Simulation summary

| Crystal | Symmetry | Functional | Remark | Result |
|---|---|---|---|---|
| CaGa2As2 | R-3m | HSE06 | - | calculated smallest direct gap 0.45 eV; calculated SOC-corrected band gap 0.38 eV; calculated direct band gap with SOC 0.44 eV |
| V2PmCs3O8 | P-3m1, no. 164 | HSE06 | 4f levels left out | calculated smallest direct gap 5.04 eV |